Simulation summary

| formula | space group | case | method | remark | result |
|---|---|---|---|---|---|
| LiAl3 | No. 221 | V_Al-V_Li divacancy | DFT (r2SCAN) | not checked against measurements; its lowest form is 2 × Li vacancy plus Li on Al's site | volume of migration -1.3 Å³; effective attempt frequency ν* from the Vineyard formula 25 THz; modulus of the transition state's imaginary vibrational frequency 2.4 THz |
| TiSi2 | No. 70 | Va_{Ti} center, a < b < c axis setting | DFT (r2SCAN) | not checked against measurements | pressure derivative of the migration enthalpy, ∂Hm/∂p, for hops along c 8.4 Å³; harmonic TST attempt frequency (Vineyard) for hops along c 31 THz; magnitude of the imaginary frequency at the saddle point along c 4.7 THz |
| RhSi | No. 62 | rhodium-on-silicon-site plus silicon monovacancy pair | DFT (r2SCAN) | not checked against measurements; a lower path may exist | migration volume along b 4.3 Å³; Vineyard attempt frequency along b 1.4 THz; magnitude of the imaginary frequency at the saddle point along b 2.4 THz |
| Ta2Si | No. 140 | V_Ta-V_Si divacancy | DFT (r2SCAN) | not checked against measurements | pressure derivative of the migration enthalpy, ∂Hm/∂p, for hops along c -3.6 Å³; harmonic TST attempt frequency (Vineyard) for hops along c 140 THz; magnitude of the imaginary frequency at the saddle point along c 3.1 THz |
| Al3Ru2 | No. 139 | V_Ru-V_Al divacancy | DFT (r2SCAN) | not checked against measurements; a lower path may exist; uses lower magnetic states in which it wasn't relaxed | pressure derivative of the migration enthalpy, ∂Hm/∂p, for hops along c -1.9 Å³; harmonic TST attempt frequency (Vineyard) for hops along c 19 THz; magnitude of the imaginary frequency at the saddle point along c 3.1 THz |
| NbSi2 | No. 180 | Nb_{i} center | DFT (r2SCAN) | not checked against measurements; a lower path may exist | saddle-point volume minus initial-state volume for a basal-plane jump 5.2 Å³; Vineyard attempt frequency in the basal plane 2.6 THz; absolute value of the imaginary vibrational frequency at the transition state for diffusion within the basal plane 2.4 THz |
| TaSi2 | No. 180 | Va_{Si} center | DFT (r2SCAN) | not checked against measurements | saddle-point volume minus initial-state volume for a basal-plane jump 2.1 Å³; Vineyard attempt frequency in the basal plane 4.1 THz; absolute value of the imaginary vibrational frequency at the transition state for diffusion within the basal plane 2.1 THz |
| Rh2Si | No. 62 | silicon-on-rhodium-site plus rhodium monovacancy pair | DFT (r2SCAN) | not checked against measurements | pressure derivative of the migration enthalpy, ∂Hm/∂p, for hops along c 1.2 Å³; harmonic TST attempt frequency (Vineyard) for hops along c 85 THz; magnitude of the imaginary frequency at the saddle point along c 2.9 THz |